Simulation summary

3C-silicon carbide in F-43m, defect pair of an oxygen dopant on a carbon site and a carbon vacancy, 3C polytype, charge +1, spin 1/2, about Cs symmetry, nucleus: C with 4 Si at 1.87 to 2.02 Å, 3.42 Å from the atom with the most spin, mean of 2 alike
functional: HSE06
isotropic ¹³C hyperfine coupling a: 40.3 MHz
axial ¹³C hyperfine coupling b (A∥ = a + 2b): 4.80 MHz
net spin on the atom (in its Voronoi cell): 0.051 electrons
net s spin on the atom (in its PAW sphere): 0.006 electrons
net p spin on the atom (in its PAW sphere): 0.027 electrons